{"formula": "CuGd₂KS₄", "sg": "Cmcm", "xc": "r2SCAN", "energy offset ΔE to the next same-spin valence band [eV]": 0.06}
{"formula": "Sr2InRuO6", "sg": "C2/m", "xc": "r2SCAN", "G-modulus [GPa]": 57.3, "modulus of elasticity [GPa]": 154, "ν": 0.34, "calculated density [g cm⁻³]": 6.21, "bulk modulus B [GPa]": 159, "universal elastic anisotropy index": 0.78}
{"formula": "Ba₃OTe₂", "sg": "Pnma", "xc": "r2SCAN+rVV10", "average QTAIM charge of Ba [e]": 1.42, "average QTAIM charge of O [e]": -1.44, "average QTAIM charge of Te [e]": -1.41}
{"formula": "ZnCaSrSi₃", "sg": "Fmmm", "xc": "r2SCAN", "remark": "metallic, and in good metals electrons carry most of the heat", "bulk-to-shear modulus ratio": 1.36, "P-wave velocity V_P [km/s]": 6.04, "transverse elastic wave velocity v_t [km/s]": 3.68, "average sound velocity [km/s]": 4.06, "characteristic Debye temperature Θ [K]": 432, "minimum lattice contribution to the thermal conductivity [W/mK]": 0.95}
{"formula": "AlCoZr", "sg": "P6̄2m", "xc": "r2SCAN", "DOS(E_F) [per eV per atom]": 0.58}
{"formula": "AlTh", "sg": "Cmcm", "xc": "r2SCAN", "Al–Al nearest-neighbor distance [Å]": 2.64, "nearest-neighbour bond length d(Th–Al) [Å]": 3.18}
{"formula": "Cs₃AsO₄", "sg": "Pnma", "xc": "r2SCAN", "band-gap shift per unit pressure [meV/GPa]": 132, "calculated band-gap deformation potential dE_g/d ln V [eV]": -4.04, "calculated volume deformation potential of the minimum direct band gap [eV]": -4.04, "bulk modulus B [GPa]": 30.6}
{"formula": "Na4Y3BiS8", "sg": "R-3m", "xc": "HSE06", "calculated band gap [eV]": 3.16}
{"formula": "CrFe5", "sg": "C2/m", "xc": "r2SCAN", "fractional change in magnetic moment per fractional change in volume": 0.94, "bulk modulus B [GPa]": 152}
{"formula": "ErAsSe", "sg": "Pnma", "xc": "r2SCAN", "5d orbital population per Er atom (occupied states)": 2.0, "4s orbital population per As atom (occupied states)": 1.7, "centre of gravity of the occupied As 4s states with respect to the Fermi energy [eV]": -10.87, "4p orbital population per As atom (occupied states)": 3.4, "4p orbital population per Se atom (occupied states)": 4.6, "centre of gravity of the occupied Se 4p states with respect to the Fermi energy [eV]": -2.85}
{"formula": "LaFe2Al9", "sg": "P6/mmm", "xc": "r2SCAN", "DOS(E_F) [per eV per atom]": 0.32}
{"formula": "Sn₂PdLa₆", "sg": "P6̄2m", "xc": "r2SCAN", "magnetization M [μ_B/atom]": 0.00}
{"formula": "GaGeI", "sg": "Cmcm", "xc": "r2SCAN+rVV10 shifted to the HSE06 gap", "refractive index along the a axis at 589 nm": 2.85, "refractive index n_b at 589 nm": 3.13, "refractive index along the c axis at 589 nm": 3.18}
{"formula": "Y3NiAl3Ge2", "sg": "P-62m", "xc": "r2SCAN", "4s orbital population per Ge atom (occupied states)": 1.3, "centre of gravity of the occupied Ge 4s states with respect to the Fermi energy [eV]": -9.13, "4p orbital population per Ge atom (occupied states)": 3.0, "centre of gravity of the occupied Ge 4p states with respect to the Fermi energy [eV]": -3.00}
{"formula": "Cs2AgCeCl6", "sg": "Fm-3m", "xc": "HSE06", "calculated minimum direct band gap [eV]": 4.74}
{"formula": "MoTaHf", "sg": "Imma", "xc": "r2SCAN", "elastic stiffness C11 [GPa]": 291, "elastic stiffness C12 [GPa]": 127, "elastic stiffness C13 [GPa]": 154, "elastic stiffness C22 [GPa]": 256, "elastic stiffness C23 [GPa]": 148, "elastic stiffness C33 [GPa]": 265}
{"formula": "KCsAsP₂", "sg": "Fmmm", "xc": "r2SCAN+rVV10", "enthalpy of formation [eV per atom]": -0.57}
{"formula": "HfCaGeO₅", "sg": "C2/c", "xc": "r2SCAN", "energy above hull (E_hull) [meV/atom]": 0.0, "cohesive energy per atom [eV per atom]": 6.33, "calculated density [g cm⁻³]": 5.81, "ΔE_f with SOC [eV per atom]": -3.009}
{"formula": "WCrK₂N₄", "sg": "P1", "xc": "r2SCAN", "average electron effective mass [m_0]": 0.99}
{"formula": "AuCu₂La₃", "sg": "P3̄m1", "xc": "r2SCAN", "incompressibility [GPa]": 61}
{"formula": "RuLa₆Br₁₀", "sg": "P1̄", "xc": "r2SCAN+rVV10 shifted to the HSE06 gap", "calculated energy difference ΔE (absorption onset minus band gap) [eV]": 0.08, "direct absorption onset at α = 10 μm⁻¹ [eV]": 1.04, "α at 589 nm (direct transitions only) [per μm]": 8.0, "ideal solar cell efficiency for a 0.5 μm thick absorber with direct absorption only [%]": 22.1}
{"formula": "SnLa₃O", "sg": "C2/m", "xc": "r2SCAN+rVV10", "average imaginary part of the interband relative permittivity (800–2500 nm)": 25}
{"formula": "RhLaS", "sg": "P6̄m2", "xc": "r2SCAN", "enthalpy of formation [eV per atom]": -1.53}
{"formula": "MnPtRhO6", "sg": "P-31c", "xc": "r2SCAN", "nearest-neighbour bond length d(Mn–O) [Å]": 1.93, "nearest-neighbour bond length d(Rh–O) [Å]": 1.98, "nearest-neighbour bond length d(Pt–O) [Å]": 1.99}
{"formula": "InPd₄Ta", "sg": "C2/m", "xc": "r2SCAN", "Pd–Pd nearest-neighbor distance [Å]": 2.73, "nearest-neighbour bond length d(Ta–Pd) [Å]": 2.73, "nearest-neighbour bond length d(Pd–In) [Å]": 2.80}
{"formula": "ZnBeS2", "sg": "Pmn21", "xc": "r2SCAN", "electron effective mass along the b axis [m_0]": 0.26, "electron effective mass m_e* along the a direction [m_0]": 0.41, "electron effective mass along the c axis [m_0]": 0.90}
{"formula": "PdSrTe", "sg": "I4₁md", "xc": "r2SCAN+rVV10 shifted to the HSE06 gap", "calculated energy difference ΔE (absorption onset minus band gap) [eV]": 0.70, "direct absorption onset at α = 10 μm⁻¹ [eV]": 2.01, "α at 589 nm (direct transitions only) [per μm]": 14, "ideal solar cell efficiency for a 0.5 μm thick absorber with direct absorption only [%]": 11.0}
{"formula": "LaNpO2I2", "sg": "P4mm", "xc": "r2SCAN+rVV10 shifted to the HSE06 gap", "static index of refraction (electronic only)": 2.11, "clamped-ion dielectric permittivity ε(∞)": 4.44, "refractive index n (λ = 589 nm)": 2.17, "zero-frequency electronic birefringence Δn(0)": 0.112, "Δn at 589 nm": 0.131, "Abbe's number": 24}
{"formula": "Ga₃AsSe₃", "sg": "Cm", "xc": "r2SCAN+rVV10", "nearest-neighbour bond length d(Ga–Se) [Å]": 2.33, "nearest-neighbour bond length d(Ga–As) [Å]": 2.43}
{"formula": "CsKMoF6", "sg": "P-31c", "xc": "HSE06", "calculated minimum direct band gap [eV]": 2.30}
{"formula": "CdRbSbI₆", "sg": "P312", "xc": "r2SCAN+rVV10", "enthalpy of formation [eV per atom]": -0.75}
{"formula": "Rh₅RuTa₄", "sg": "P1̄", "xc": "r2SCAN", "principal EFG component V_zz at the Ru site [×10²¹ V/m²]": 3.61, "EFG asymmetry parameter η at the Ru site": 0.88, "Ru quadrupolar coupling constant C_Q (absolute value) [MHz]": 40.2, "highest nuclear quadrupole resonance frequency of ruthenium [MHz]": 10.8}